With HSE06 hybrid DFT, we obtain for a substitutional Au impurity at the Cu site (next to 2 Cu, 6 Ni and 4 Sn) in Ni3Cu3Sn2 (Pmmm) (sublattice concentration 1/12) a density of states within about 0.4 eV of the Fermi level of 0.356 states/eV per atom. With BEEF-vdW, we obtain for a substitutional Mo impurity at the vanadium site in ZrVRh6 (P4/mmm) (sublattice concentration 1/4) a density of states within about 0.4 eV of the Fermi level of 0.764 states/eV per atom. With r2SCAN meta-GGA, we obtain for In2GeSTe2 (I4mm) a density of states within about 0.4 eV of the Fermi level of 0.396 states/eV per atom. With MS-B86bl, we obtain for Ag4Au4Sn (Imm2) a density of states within about 0.4 eV of the Fermi level of 0.286 states/eV per atom and an energy of mixing from Au8Sn and Ag8Sn in the I4/mmm structure of -48.71 meV/atom. Calculations on Ta2NbCo9 (R-3m) with HSEsol yield a density of states within about 0.4 eV of the Fermi level of 0.429 states/eV per atom. With r2SCAN meta-GGA, we obtain for a neutral N vacancy (site 1 of 5) in Hf8CN7 (P2/m) (32-atom cell) a density of states within about 0.4 eV of the Fermi level of 0.237 states/eV per atom. With HSE06 hybrid DFT, we obtain for a neutral Si interstitial in CaLaAgSi3 (Fmmm) (24-atom cell) a density of states within about 0.4 eV of the Fermi level of 0.317 states/eV per atom. Calculations on Mo2SnSe6 (Cm) with r2SCAN meta-GGA yield a density of states within about 0.4 eV of the Fermi level of 0.280 states/eV per atom. Calculations on a substitutional Hf atom (12-fold site) in tungsten (W) (Pm-3n) (sublattice concentration 1/32) with mBEEF yield a density of states within about 0.4 eV of the Fermi level of 0.466 states/eV per atom. With r2SCAN meta-GGA, we obtain for a substitutional La impurity at the Yb site in Yb4Os7Ge6 (Im-3m) (sublattice concentration 1/8) (remark: doubtful) a density of states within about 0.4 eV of the Fermi level of 1.631 states/eV per atom. With rev-vdW-DF2, we obtain for a neutral Zn-site vacancy (site 3 of 5) in La2Zn7Ga (P-4m2) (30-site supercell) a density of states within about 0.4 eV of the Fermi level of 0.585 states/eV per atom. Calculations on TiIrCo4 (F-43m) with DFT-LDA yield a density of states within about 0.4 eV of the Fermi level of 1.292 states/eV per atom, a spin polarisation near the Fermi level of -54.19 % and a largest spin moment on one atom of 1.521 μB. With r2SCAN meta-GGA, we obtain for Nb3W5 (Im-3m) a density of states within about 0.4 eV of the Fermi level of 0.509 states/eV per atom. Calculations on a substitutional Cd impurity at the Ag site (site 1 of 2) in PtAu5Ag4 (P4/mmm) (sublattice concentration 1/16) with r²SCAN+rVV10 yield a density of states within about 0.4 eV of the Fermi level of 0.342 states/eV per atom. Calculations on Rh2ZnIn5 (P42/m) with DFT (PBEsol) yield a density of states within about 0.4 eV of the Fermi level of 0.330 states/eV per atom. Calculations on Mo2WPt6Cu2Ni (Amm2) with OFR2 yield a density of states within about 0.4 eV of the Fermi level of 0.825 states/eV per atom. Calculations on SrLaAg10 (Pmmm) with HSE06 hybrid DFT yield a density of states within about 0.4 eV of the Fermi level of 0.417 states/eV per atom. Calculations on MgZr4Cu (P4/mmm) with r²SCAN+SOC yield a density of states within about 0.4 eV of the Fermi level of 0.781 states/eV per atom. With DFT (PBEsol), we obtain for a substitutional Co impurity at the Pd site in Sc4Pd2AuIn (R-3m) (sublattice concentration 1/8) a density of states within about 0.4 eV of the Fermi level of 0.758 states/eV per atom and a largest spin moment on one atom of 0.149 μB. With mBEEF, we obtain for a neutral Rh-site vacancy in Hf2TiRh2NiAl3 (Amm2) (27-site supercell) a density of states within about 0.4 eV of the Fermi level of 0.565 states/eV per atom. With HSE06 hybrid DFT, we obtain for a neutral Pt-site vacancy in platinum digermanide (PtGe2) (P-1) (36-site supercell) a density of states within about 0.4 eV of the Fermi level of 0.340 states/eV per atom. Calculations on a substitutional Ta impurity at the Sc site (next to 6 S) in Sc3GeS2 (P-3m1) (dopant: Ta, 8.33%) with DFT (PBEsol) yield a density of states within about 0.4 eV of the Fermi level of 0.485 states/eV per atom. With r2SCAN meta-GGA, we obtain for a neutral vanadium-site vacancy (site 1 of 4) in V15Pt (Pm-3m) (32-site supercell) a density of states within about 0.4 eV of the Fermi level of 1.190 states/eV per atom. Calculations on a substitutional Pb impurity at the Al site in YGaAl2 (P4/mmm) (sublattice concentration 1/16) with DFT-LDA yield a density of states within about 0.4 eV of the Fermi level of 0.369 states/eV per atom.